HISS gives an O vacancy with added NH near the interface of SiO2 on Si0.75Ge0.25(001) strained to Si (0.3 Å into the Si0.75Ge0.25 from interface 1) (remark: one site in one model; shallow levels aren't counted) a stable charge state q for E_F anywhere in the Si0.75Ge0.25 band gap of 0.00 e.